Task: estimate the DFT-r2SCAN result for RuCu3Al3 in R3m.
Answer: volume per atom 13 Å^3/atom

Task: estimate the HSE06+D3 result for C7H5P in Pc, no. 7 (uniaxially strained by +0.5% along [010]).
Answer: volume per atom 12 Å^3/atom

Q: What does r2SCAN+D3(BJ) give for C10H6Cl2AgI4N2 in P-1?
A: The volume per atom is 18 Å^3/atom.

Q: What does DFT-r2SCAN give for Au3Bi in I4/mmm?
A: The volume per atom is 20 Å^3/atom.

Q: What does DFT-r2SCAN give for Rb2CuAuCl2Br4 in I4/mmm, no. 139?
A: The volume per atom is 30 Å^3/atom.

Task: estimate the SG4 result for In4NP2As in Pm (-1% biaxial strain in the (100) plane).
Answer: volume per atom 23 Å^3/atom

Q: What does DFT-r2SCAN give for KPbTa2O6 in Fm-3m, no. 225 (uniaxially strained by +2% along [110])?
A: The volume per atom is 13 Å^3/atom.

Q: What does DFT-PBEsol give for In3Al2P2Sb3 in R3m, no. 160?
A: The volume per atom is 29 Å^3/atom.